Computed values

[PBEsol ΔSCF on r²SCAN+rVV10 geometries] bare Ge(100), with buckled dimers (p(2×2)), surface Ge atom (bonded to 3 Ge, and to Ru of the adsorbate; 0.5 Å below the adsorbate-free surface's top heavy atom; one of 2 alike) beside intact adsorbed Ru(EtCp)2, coverage 0.78 per nm² (remark: its lab check passed, but had no case like this; partly dissociated, with a bond stretched by over 18%; a 3p hole stands in for the 3d one): E_B(Ge 3d5/2) (adsorbate-free surface E_vac = 0, calibrated to one experimental line) = 33.72 eV, Ge 3d5/2 binding energy shift relative to the substrate peak = -0.10 eV
[HSE06 ΔSCF on r²SCAN+rVV10 geometries] bare Si0.5Ge0.5(100), with buckled dimers (p(2×2)), surface Ge atom (bonded to 3 Si, and to Si of the adsorbate; 0.5 Å below the adsorbate-free surface's top heavy atom) beside reacted SiF4 (split into F3Si (on Ge) and F (on Si)), coverage 0.82 per nm² (remark: its lab check passed, but had no case like this; one random arrangement of the alloy; a 3p hole stands in for the 3d one; other products may be lower): E_B(Ge 3d5/2) (adsorbate-free surface E_vac = 0, calibrated to one experimental line) = 34.22 eV, Ge 3d5/2 binding energy shift relative to the substrate peak = 0.29 eV